Computed values

| Compound | Space group | System | Functional | Result |
|---|---|---|---|---|
| LuTaO4 | P21/c | neutral Ta interstitial, 48-atom cell | r²SCAN+rVV10 | net spin moment of the cell 1 μB; largest spin moment on one atom 0.204 μB |
| Au5BiS4 | P-1 | (100) surface, 12.1 Å film | r2SCAN | mean distance to the nearest neighbour 2.348 Å; distance between the film's outermost nuclei 12.15 Å; shortest distance between two atoms 2.274 Å |